r2SCAN gives InCrO2 (R-3m) a mean atomic volume of 12.7 A^3/atom.

SevenNet-0 (machine-learned potential) gives Hf2CrAuC (P4/mmm) (at 4 GPa) (remark: without LO-TO splitting) a highest Γ-point phonon frequency of 721 1/cm.

r2SCAN gives cubic Co₂Si (dicobalt silicide) (No. 225) (on the lattice of Ir2Si) a density of states within about 0.2 eV of the Fermi energy of 1.510 states/eV per atom, a Fermi velocity averaged over the Fermi surface of 2.350 10⁵ m/s, a spin polarization near the Fermi level of -79.85 % and a maximum local spin moment of 0.862 μB.

r2SCAN+D4 predicts that trigonal Zn₂Au₂Ba₃As₄ (No. 164) (+3% uniaxial strain along [1-100], other dimensions held) has an E(ε) − E(0) of 7.589 meV/atom and a uniaxial stress (tension positive) of 3.068 GPa.

r2SCAN+D3(BJ) gives trigonal ordered HfS₁.₅Se₀.₅ (No. 164) a lowest zone-center optical phonon frequency (negative if imaginary) of 58.74 1/cm.

MACE-MPA-0+D3(BJ) (machine-learned potential) predicts that cubic CuBeP (No. 216) has an E_form of -0.10 eV per atom.

PET-MAD-S 1.6 (machine-learned potential) gives monoclinic ordered Mg₀.₂₅Cd₀.₂₅Hg₀.₂₅Zn₀.₂₅S (No. 6) a lowest zone-center optical phonon frequency (negative if imaginary) of 31.88 1/cm.

HSE06 predicts that pyrite-type silicon diphosphide has a density of states within about 0.4 eV of the Fermi energy of 0.079 states/eV per atom.

HSE03 gives tetragonal MnAuCaSi₂ (No. 119) a bulk elastic modulus of 85 GPa.

r2SCAN gives tetragonal InCuTiMg (No. 99) a density of states within about 0.2 eV of the Fermi energy of 0.707 states/eV per atom, a Fermi velocity averaged over the Fermi surface of 2.990 10⁵ m/s, a direction-averaged ω_p of 3.522 eV, a basal-plane Drude plasma energy ħω_p of 3.487 eV, a free-carrier plasma energy in the c direction of 3.591 eV and an orientationally averaged ρλ figure of merit of 15.17 10⁻¹⁶ Ω m².

r2SCAN gives orthorhombic ordered Mg₀.₂₅Zn₀.₇₅Se₀.₂₅Te₀.₇₅ (No. 25) a lowest zone-center optical phonon frequency (negative if imaginary) of 49.08 1/cm, an orientationally averaged electronic relative permittivity ε_r,∞ of 6.745 and a directionally averaged long-wavelength refractive index of 2.597.

HSE06 gives cubic PbHg₃Se₄ (No. 215) a calculated energy band gap of 0.78 eV.

PBEsol gives rhombohedral ordered In₀.₅Al₀.₅P₀.₂₅Sb₀.₇₅ (No. 160) (-3% biaxial strain in the (0001) plane) a mean atomic volume of 28.2 A^3/atom.

r2SCAN+rVV10 gives monoclinic NiSr₂BaO₄ (No. 15) a net spin moment of 0.25 μ_B/atom.

PBEsol predicts that Hf2Ta2CN3 (Pmmm) has a Θ_D (elastic) of 520.7 K.

r2SCAN gives tetragonal ordered ZnS₀.₂₅Se₀.₅Te₀.₂₅ (No. 121) a lattice parameter a of 5.710 Å, a c of 11.39 Å, a calculated density of 5.176 g/cc, an average nearest-neighbour interatomic distance of 2.413 Å, a shortest Te nearest-neighbour distance of 2.611 Å and a maximum distance from Te to its first-shell neighbors of 2.611 Å.

r2SCAN predicts that tetragonal Ga₃ZnLa (No. 107) has a density of states within about 0.2 eV of the Fermi energy of 0.233 states/eV per atom, a direction-averaged ω_p of 4.168 eV, a basal-plane Drude plasma energy ħω_p of 4.687 eV, an orientationally averaged ρλ figure of merit of 23.58 10⁻¹⁶ Ω m², a basal-plane ρλ of 19.75 10⁻¹⁶ Ω m² and a ρλ along the c-axis of 38.51 10⁻¹⁶ Ω m².

r2SCAN gives Li4HfPtO6 (C2) an E_form of -2.23 eV per atom.

r2SCAN+rVV10 gives orthorhombic AlGa₂Mn₃ (No. 65) an E_form of -0.29 eV per atom.

PET-OMAD-S (machine-learned potential) gives tetragonal Ge₂N₂S (No. 139) (remark: doubtful: the cell is unstable against strain in DFT) an elastic stiffness c11 of 166.9 GPa, an elastic stiffness c12 of 182.2 GPa, an elastic stiffness c13 of 45.56 GPa, an elastic stiffness c33 of 293.1 GPa and an elastic stiffness c44 of 29.11 GPa.

PBEsol gives B-tantala (No. 15) (-0.5% biaxial strain in the (001) plane) (remark: without LO-TO splitting) a highest Γ-point phonon frequency of 946 1/cm.

HSE06 predicts that cubic TaAlPb₂O₆ (No. 225) has a lattice parameter a of 7.838 Å, a calculated density of 9.909 g/cc, an average nearest-neighbour interatomic distance of 2.105 Å, a shortest O nearest-neighbour distance of 1.931 Å and a maximum distance from O to its first-shell neighbors of 1.988 Å.

HSE06 predicts that trigonal SnC (tin carbide) (No. 156) (+2.4% biaxial strain in the (0001) plane, other dimensions held) has a calculated energy band gap of 1.27 eV.

WC gives zinc blende beryllium telluride (-0.75% uniaxial strain along [110]) a calculated lowest direct bandgap of 3.497 eV. Experiment gives unstrained BeTe (zinc blende, F-43m) a smallest direct gap of 4.1 eV (300 K, optical reflection).